{"compound": "trigonal CaMg2Sb2(0001) with a cubic cadmium telluride (111)B overlayer", "method": "r2SCAN+rVV10", "work of separation (WoS) [J m⁻²]": 0.934, "minimum distance across the interface d_min [Å]": 2.78, "potential step due to the interface dipole [eV]": 0.684}